Computed values

formula	space group	case	method	remark	result
Pd2Au6Al	-	(100) film, about 14 Å thick (on the ordered crystal's own axes), with Cu for the outermost Au	HSE06 hybrid DFT	-	calculated band-gap energy 0.00 eV
Cs2PtH4	P42/mnm	neutral Cs vacancy, 28-atom cell	r2SCAN meta-GGA	-	net magnetic moment of the simulation cell (spin only) 0.999 Bohr magnetons; maximum atom-resolved spin moment 0.213 Bohr magnetons
CuBC4N4	P-43m	point defect Ru_Cu, 1 in 4	BLYP	-	net magnetic moment of the simulation cell (spin only) 3 Bohr magnetons; maximum atom-resolved spin moment 2.274 Bohr magnetons
AgP3O8	C2/m	-	HSE06 hybrid DFT	-	calculated widest band gap in the vicinity of the Fermi level 5.074 eV; calculated HOMO-LUMO gap 5.074 eV
Cs2LiFeCl6	-	film, in (110) orientation,, about 14 Å thick, with I for the outermost Cl	HSE06 hybrid DFT	-	D(E) averaged from about 0.2 eV below to about 0.2 eV above EF 0.114 states/eV per atom; spin polarisation in the vicinity of the Fermi level -64.67 %; maximum atom-resolved spin moment 4.175 Bohr magnetons
Hf2ZnIn	-	film, in (110) orientation,, about 8 Å thick, with Ga for the outermost In	DFT (PBEsol)	-	⟨dNN⟩ 2.842 angstrom; geometric thickness (center to center of the outermost atoms) 6.264 angstrom; separation between a replacement atom and the closest atom in the rest of the thin film 2.926 angstrom
Ag2GeTe3(010) surface	Imm2	13.1 Å film	DFT (PBEsol)	-	vacuum work function 4.87 eV
YTaCo4B4	P4/mmm	neutral B vacancy (4-fold site), 40-atom cell	DFT (PBEsol)	-	D(E) averaged from about 0.4 eV below to about 0.4 eV above EF 0.620 states/eV per atom
TaNb8(100) surface	I4/mmm	19.6 Å film	r2SCAN+SOC	doubtful: it includes the strain energy of another functional's geometry	surface formation energy 2.44 J m⁻²
Tl2TeCl2Br4(001) surface	C2/m	12.1 Å film	mTASK	-	E_vac − E_CBM 3.30 eV
CuAlSeTe(010) surface	Cc	16.3 Å film	HSE06 hybrid DFT	-	E_vac − E_CBM 3.67 eV
Ca2CuO3	Immm	Hf substituting for Ca, 1 in 10	r2SCAN meta-GGA	-	D(E) averaged from about 0.4 eV below to about 0.4 eV above EF 0.214 states/eV per atom
Rh5Pt2(100) surface	I4/mmm	6.7 Å film	DFT (PBEsol)	-	calculated band-gap energy 0.00 eV
PbGeTeO6	P312	point defect S_Te, 1 in 6	sX-LDA	-	calculated widest band gap in the vicinity of the Fermi level 3.276 eV; calculated HOMO-LUMO gap 3.276 eV
Ta4CrW3N4	I4mm	-	DFT (PBEsol)	-	D(E) averaged from about 0.4 eV below to about 0.4 eV above EF 0.295 states/eV per atom; GH 188.9 GPa; polycrystalline Young's modulus (Hill) 477.7 GPa; maximum zone-centre phonon frequency ω_max of the modelled cell 642.5 cm⁻¹; energy relative to the composition-weighted average of TaCrN and TaWN in their P4/nmm forms 8.556 meV per atom; νH 0.265
MgSc2Br6	C2/m	atomically thin sheet, 3 layers	r2SCAN meta-GGA	-	D(E) averaged from about 0.2 eV below to about 0.2 eV above EF 0.642 states/eV per atom
TaSn2Se6	C2/m	sheet, 1 layer	HSE06+D3(BJ)	-	calculated band-gap energy 0.00 eV
Nb2In5	-	film, in (100) orientation,, about 10 Å thick, with Zn for the outermost In	r2SCAN meta-GGA	-	vacuum work function 4.12 eV
SrMgZn	P-6m2	-	MACE-MPA-0 (machine-learned potential)	-	GH 15.46 GPa; polycrystalline Young's modulus (Hill) 38.54 GPa; elastic modulus C11 47.13 GPa; elastic modulus C12 19.04 GPa; elastic modulus C13 16.60 GPa; elastic modulus C33 33.32 GPa
Pt4CuSe8	R-3m	point defect P_Se (3-fold site), 1 in 16	r2SCAN+SOC	doubtful: it includes the strain energy of another functional's geometry	ΔE_sub 0.63 eV
MnNiSTe	R3m	-	DFT-LDA	-	D(E) averaged from about 0.2 eV below to about 0.2 eV above EF 0.582 states/eV per atom; average Fermi velocity 3.457 10⁵ m/s; spin polarisation in the vicinity of the Fermi level 36.22 %; maximum atom-resolved spin moment 3.462 Bohr magnetons
Ga2NAs	R3m	neutral As vacancy, 28-atom cell	r2SCAN meta-GGA	doubtful	D(E) averaged from about 0.4 eV below to about 0.4 eV above EF 0.095 states/eV per atom
Y3RhPd2In2Sn	Amm2	-	OFR2	-	D(E) averaged from about 0.2 eV below to about 0.2 eV above EF 0.687 states/eV per atom
TiVGe(001) surface	Pnma	16.0 Å film	OFR2	doubtful: it includes the strain energy of another functional's geometry	surface formation energy 2.46 J m⁻²
SrLa2AlO	P2/m	point defect N_O, 1 in 6	DFT (PBEsol)	-	D(E) averaged from about 0.4 eV below to about 0.4 eV above EF 0.563 states/eV per atom
Cs2NH5(010) surface	Cm	6.6 Å film	sX-LDA	-	calculated smallest direct gap 2.949 eV
TiTa2VSi8	C2	point defect Vac_Si^0 (next to 2 Si, 4 Ta and 2 Ti), 36-atom cell	HSE06 hybrid DFT	-	D(E) averaged from about 0.4 eV below to about 0.4 eV above EF 0.296 states/eV per atom
CoSi4	P3121	point defect Sn_Si (site 2 of 3), 1 in 24	HISS	-	D(E) averaged from about 0.4 eV below to about 0.4 eV above EF 0.149 states/eV per atom
InWO4F	C2/m	point defect S_O (site 1 of 3), 1 in 16	N12-SX	-	calculated widest band gap in the vicinity of the Fermi level 4.469 eV; calculated HOMO-LUMO gap 4.469 eV
Ta6WMo	I4/mmm	-	r2SCAN meta-GGA	-	lattice parameter along the a axis 4.600 angstrom; c lattice constant 13.14 angstrom; calculated density 16.31 g/cm3; ⟨dNN⟩ 2.805 angstrom; shortest interatomic distance 2.789 angstrom
SrPt3Al2	P6/mmm	point defect Ge_Al, 1 in 12	r2SCAN meta-GGA	-	lattice parameter along the a axis 5.696 angstrom; c lattice constant 3.900 angstrom; average of the 6 shortest interatomic distances from the doping site 2.562 angstrom; per-atom volume change ΔV/V0 0.110 %
BSb	P42/mnm	-	HSE06 hybrid DFT	-	calculated band-gap energy 1.15 eV